First-principles data

Formula, Functional, Remark, Result
Al0.1875Ga0.8125As/GaAs0.1875P0.8125 interface on AlP0.8125Sb0.1875(001), HSE06 + SOC, -, conduction band offset of the second layer with respect to the first layer -0.014 eV; valence band offset of the first layer with respect to the second layer 0.224 eV; computed band gap E_g of the first layer 1.589 eV; computed band gap E_g of the second layer 1.800 eV
In0.875Ga0.125As0.75Sb0.25/Al0.625Ga0.375Sb interface on GaSb(001), HSE06 + SOC, -, conduction band offset of the second layer with respect to the first layer 1.300 eV; valence band offset of the first layer with respect to the second layer -0.098 eV; computed band gap E_g of the first layer 0.100 eV; computed band gap E_g of the second layer 1.302 eV
GaAs0.3125P0.5Sb0.1875/GaP0.9375Sb0.0625 interface on GaAs(001), HSE06 + SOC, -, conduction band offset of the second layer with respect to the first layer -0.205 eV; valence band offset of the first layer with respect to the second layer 0.212 eV; computed band gap E_g of the first layer 1.519 eV; computed band gap E_g of the second layer 1.526 eV
KNbO3/LaAl0.5Sc0.5O3 interface on SrTiO3(001), a dielectric-dependent hybrid + SOC, this method failed a lab check: barrier for electrons, conduction band offset of the second layer with respect to the first layer 3.459 eV
In0.6875Al0.3125P/ZnS0.125Se0.875 on GaAs(110), HSE06 + SOC, this method failed a lab check: barrier for electrons, conduction band offset of the second layer with respect to the first layer -0.149 eV
AlAs0.9375P0.0625/Al0.25Ga0.75As interface on GaAs(001), HSE06 + SOC, -, conduction band offset of the second layer with respect to the first layer 0.107 eV; valence band offset of the first layer with respect to the second layer -0.471 eV; computed band gap E_g of the first layer 1.987 eV; computed band gap E_g of the second layer 1.623 eV
In0.9375Ga0.0625P/In0.5Ga0.5As0.75P0.25 interface on In0.3125Ga0.6875As(001), HSE06 + SOC, -, conduction band offset of the second layer with respect to the first layer -0.123 eV; valence band offset of the first layer with respect to the second layer -0.331 eV; computed band gap E_g of the first layer 1.428 eV; computed band gap E_g of the second layer 0.975 eV
In0.3125Ga0.6875As/In0.25Al0.75As interface on InP(001), HSE06 + SOC, -, conduction band offset of the second layer with respect to the first layer 0.773 eV; valence band offset of the first layer with respect to the second layer 0.391 eV; computed band gap E_g of the first layer 0.589 eV; computed band gap E_g of the second layer 1.753 eV